RPBE//rev-vdW-DF2 gives SiHCl* on Si-terminated IrSi(011) (setting with b < a < c) (remark: the same calculation in rev-vdW-DF2 missed its lab check) an E_form (ref. SiH4(g), HCl(g), H2(g)) of -1.66 eV. PBE0-D3(BJ) gives the gas-phase reaction FeCl3 → FeCl2 + Cl a bond dissociation enthalpy, ΔH_298 of 232.8 kJ/mol and an entropy of reaction at 298 K and 1 bar of 113 J/(mol K).